Simulation summary

## rhombohedral BiSbAs2 in R3m, +1% axial strain along [1-100] at fixed cross-section
LDA results
remark: without LO-TO splitting
highest optical phonon frequency at Γ: 209 cm⁻¹

## monoclinic In4N3P in Pm
PET-OMat-S (machine-learned potential) results
average volume per atom: 18.4 Å^3/atom